Computed values

Q: What does ωB97M-V/SMD//B3LYP-D4 give for the third transition state in the aqueous cleavage of the Ti-O bond of Ti(OH)F2-OTi(OH)3 (a cluster model of TiO2) by HF with H3O⁺ (3 further explicit waters, etchant at 1 mol/L, its parts already together, a path on which the metal first binds the new group; at this point: Ti-O breaks)?
A: The Wiberg bond order (WBO) of the titanium–oxygen bond to the leaving group is 0.06, the IAO-derived charge of the titanium center is 1.65 e and the leaving-oxygen IAO charge is -0.74 e.

Q: What does ωB97M-V/SMD//B3LYP-D4 give for intermediate 2 of the aqueous Ti(OH)F2-OTi(OH)3 + H3PO4 reaction (Ti-O bond breaking, cluster model of TiO2) (3 further explicit waters, etchant at 1 mol/L, a path on which the metal first binds the new group; at this point: with the bond whole and a new group other than water on the metal)?
A: The Wiberg bond order (WBO) of the titanium–oxygen bond to the leaving group is 0.99, the IAO-derived charge of the titanium center is 1.55 e and the leaving-oxygen IAO charge is -0.65 e.

Q: What does ωB97M-V/SMD//B3LYP-D4 give for the intermediate in the aqueous cleavage of the Ti-O bond of Ti(OH)3-OTi(OH)3 (a cluster model of TiO2) by NH3 (3 further explicit waters, etchant at 1 mol/L, a path on which the metal first binds the new group; at this point: with the bond whole and a new group other than water on the metal)?
A: The Wiberg bond order (WBO) of the titanium–oxygen bond to the leaving group is 0.62, the IAO-derived charge of the titanium center is 1.36 e, the leaving-oxygen IAO charge is -0.76 e and the Ti-N Wiberg bond order (new bond) is 0.34.

Task: estimate the ωB97M-V/SMD//B3LYP-D4 result for the second intermediate in the aqueous cleavage of the Ti-O bond of Ti(OH)3-OSi(OH)3 (a cluster model of a silicate of Ti) by H3PO4 (3 further explicit waters, etchant at 1 mol/L, a path on which the metal first binds the new group; at this point: with the bond whole and a new group other than water on the metal).
Answer: Wiberg bond order (WBO) of the titanium–oxygen bond to the leaving group 0.99